DFT-HSE06 gives the complex formed by a N atom occupying an O lattice site and an interstitial H atom in β-Ga2O3 (on the O site with 3 Ga neighbours at a mean 1.87 Å, net spin 1 μB at charge +1 and 0 μB at charge 0, in a metastable form at charge 0) (remark: one charge is never the lowest (negative U)) a configuration-coordinate difference ΔQ between the q = +1 and q = 0 equilibrium geometries of 2.00 amu^½ Å and a ΔR_max between charge states +1 and 0 of 0.20 Å.
r2SCAN on HSE06 geometries gives the complex formed by a La atom occupying a Hf lattice site and a La atom occupying a Hf lattice site in hafnon (HfSiO4) (charge -1, spin 1/2, about C2h symmetry) a total spin population on the Hf atoms of -0.01 electrons, a total spin population on the La atoms of 0.03 electrons, a total spin population on the O atoms of 1.00 electrons and a total spin population on the Si atoms of -0.02 electrons.
r2SCAN-D4//ωB97X-D3(BJ) predicts that the gas-phase dissociation NbCl4(OtBu) → NbCl4 + OtBu (remark: not checked against measurements) has a bond dissociation energy (BDE) at 0 K of 3.47 eV.
HSE06//r2SCAN+rVV10 predicts that the clean (001) surface of anatase TiO2 with 3.1 O nm⁻² exchanged for F at a ratio of 2 F per O (1.28 nm² cell) (remark: the starting surface has a lower form) has a VBM of the upper half of the slab vs. vacuum of -9.71 eV and a LUMO level of the upper half of the slab relative to vacuum of -5.74 eV.